DFT results

With PBEsol, we obtain for Ru randomly substituted for Ni in nickel silicide NiSi (space group Pnma) (6.2 defects per 100 lattice sites, i.e. 12% of the Ni sublattice) (remark: a cell changed shape, which a film might not allow) a root-mean-square displacement of atoms from their ideal lattice positions of 0.08 angstrom and a largest principal strain against the perfect crystal at equal volume, in any cell, uncertain by up to 2 points of 5.5 %.